Computed values

In substituting for Zn (site 3 of 3) in La2CuZn4Ga3 (C222) (1 in 12) was studied in PET-OMat-S (machine-learned potential), where its substitution energy equals 0.05 eV. Within DFT-r2SCAN, Ta(Zr) (15-fold site) in hexagonal Zr5Ge3 (P6_3/mcm) (1 of 20 replaced) is found to have a substitution energy of 1.41 eV. Mg substituting for Si in Pt2Si (I4/mmm) (1 in 8) was studied in DFT-r2SCAN, where its substitution energy equals 0.49 eV. Within DFT-HSE06, Sc(Nb) (4-fold site) in gamma-Nb4N3 (I4/mmm) (1 of 20 replaced) is found to have a substitution energy of -0.51 eV. P substituting for As (4-fold site) in LaCoNiAs2 (Cmme) (1 in 12) was studied in DFT (LDA) (remark: doubtful: it includes the strain energy of another functional's geometry), where its substitution energy equals -0.62 eV. Bi substituting for Ru in Ru2Al3 (I4/mmm) (1 in 10) was studied in PET-OMAD-S (machine-learned potential), where its substitution energy equals 3.77 eV. Within MACE-MPA-0 (machine-learned potential), Nb(Ta) (site 1 of 2) in monoclinic LaYTa2O8 (C2) (1 of 4 replaced) is found to have a substitution energy of 0.93 eV. Within r²SCAN+D3(BJ)-ATM, La(Ca) (next to 3 Ba, 1 Ca and 4 Sr) in rhombohedral Ba2Sr2Ca3 (R-3m) (1 of 12 replaced) is found to have a substitution energy of 0.47 eV.